Simulation summary

* GaSeF (space group P63mc): PBEsol density 5.864 g/cm³, average nearest-neighbor distance 2.403 Å, length of lattice vector a 3.896 Å, average of the 3 shortest interatomic distances from the Ga site 2.358 Å
* Al3GaNPAs2 (space group Cm): GFN1-xTB (tight binding) atomic volume 19.0 Å³/atom
* CuAgAl2Te4 (space group P1): PBEsol atomic volume 28.6 Å³/atom
* Mo2SnC (space group R3m): PBEsol formation energy -0.04 eV per atom
* C7H5Br2NO2 (space group P-1): r²SCAN+D3(BJ) d_max from H to its first coordination shell 1.088 Å
* COS (space group R3m), at 6 GPa: HSE06+D3 length of lattice vector a 5.429 Å, c-axis lattice parameter 5.488 Å, density 2.136 g/cm³, average nearest-neighbor distance 1.286 Å, distance from sulfur to the closest atom in its first coordination shell 1.537 Å, d_max from S to its first coordination shell 1.537 Å; vs experiment: COS (F0_2, R3m) at ambient pressure: a = 6.21, c = 5.87 Å (below 135 K)
* CrRu2 (space group C2/m), -1.2% biaxial strain in the (001) plane: PET-OMat-S (machine-learned potential) strain energy 5.884 meV atom⁻¹, average in-plane normal stress (+ tensile, − compressive) -6.109 GPa
* GeV5C5Sn (space group Pmm2): PBEsol R(589 nm) 40.38 %, index of refraction at 589 nm 3.151, extinction coefficient at 589 nm 1.977, index of refraction at 193 nm 1.232, extinction coefficient at 193 nm 2.157